Simulation summary

FeB-type TiSi (Pnma), dilute Ca solute by r2SCAN (remark: it replaces Ti; with a chemical potential of -1.54 eV for the replaced atom) -> enthalpy of dissolution of the solute from its elemental form 0.94 eV
h-BN (P63/mmc), N on B's site next to N on B's site by r2SCAN (remark: the host may rearrange around N_B–N_B(-1); the host may rearrange around N_B(-1)) -> binding energy for N(B)^- + N(B)^0 -> (N(B)-N(B))^- (isolated defects minus complex) 0.62 eV
La2NiBi(100) surface (Pnma), top layer Bi, then La and Ni by r2SCAN+rVV10 -> E_vac − EF 3.54 eV
SnB2O3F2 (P31m), F(O) defect by r2SCAN+rVV10 with HSE06 band edges (remark: further charges may be stable) -> ZPL for capture of a valence-band hole (initial charge state 0) 4.16 eV, reorganisation energy λ for hole capture by a centre of charge 0 1.17 eV, ⟨ħω⟩ (h⁺ capture, initial q = 0) 63 meV, lower-bound Huang-Rhys factor for capture of a hole by the defect with charge 0 18.4, classical energy barrier for hole capture by multiphonon emission at charge 0 1.93 eV, emission peak energy for radiative hole capture in charge state 0 3.00 eV
BaYCuTe3 (Cmcm), Mg(Cu) defect, at the chemical potential limit most favorable to the defect by r2SCAN+rVV10 with HSE06 band edges -> formation energy with the Fermi level at midgap 0.39 eV
Ag2W2O7(100) surface (P-1), top layer O, then O and O, from the bulk band edges by HSE06 -> ionization potential 7.35 eV
CuGeO3(11-20) surface (R-3), top layer O, then O and Ge, from the bulk band edges by HSE06 -> ionization potential 8.71 eV
B2 NiAl (Pm-3m), single hafnium impurity atom by r2SCAN (remark: it replaces Al; with a chemical potential of -1.14 eV for the replaced atom) -> enthalpy of dissolution of the solute from its elemental form -0.33 eV